Computed values

When a Ga atom (neighbours O at 1.87, 1.87, 1.88 and 1.91 Å; nearest metal Ga at 3.06 Å; 4.56 Å from the defect) at an O vacancy holding one H (charge 0; as H on metal; the missing O was bonded to 2 Ga and 1 Zn; nearest metals Ga at 1.8 Å, Zn at 2.0 Å, Ga at 2.2 Å, Ga at 2.6 Å and Ga at 2.8 Å) in a-GaZnO (Ga:Zn = 5:1) is calculated with HSE06 on r2SCAN geometries (remark: a learned potential made the glass; it may ionize in a larger cell; this form is never the stable one in HSE06), the net s spin on the atom (in its PAW sphere) is 0.011 electrons, the net p spin on the atom (in its PAW sphere) is 0.007 electrons and the net d spin on the atom (in its PAW sphere) is 0.002 electrons.
When the reaction N-SiH(NH2)(NMe2)* + NH3 → N-SiH(NH2)2* + HNMe2 (co-reactant's ligand exchange; following N-H* + SiH(NMe2)3 → N-SiH(NMe2)2* + HNMe2 and then N-SiH(NMe2)2* + NH3 → N-SiH(NH2)(NMe2)* + HNMe2; the grafted Si is bonded to one NH of the surface) on NH2/NH-terminated β-Si3N4(0001) (6.0 and 6.0 nm⁻², respectively) (in-plane supercell area of 1.50 nm²) is calculated with transition-state theory on r2SCAN+rVV10 (remark: this method missed its lab check on barriers), the log10 of the rate constant of crossing the barrier in s⁻¹ (from the adsorbed state, 300 °C) is -0.4 and the log10 of the rate constant of crossing the barrier in s⁻¹ (from the adsorbed state, 400 °C) is 1.3.